DFT results

F interstitial in low-density amorphous InGaZnO<sub>4</sub> (5.53 g/cm³), charge -1, as a fluoride ion, with F bonded to Zn at 1.97 Å, In at 2.29 Å, Zn at 2.38 Å by r2SCAN meta-GGA (remark: a learned potential made the glass) → highest harmonic wavenumber of the defect's atoms, with the host held 376 cm-1, Bader charge of that F -0.79 e